Computed values

According to HSE06, rhombohedral ordered AlAs0.2Sb0.8 in R3m (shear strain of +2.25% between the [0001] and [11-20] directions) has a calculated VBM–CBM gap of 1.09 eV.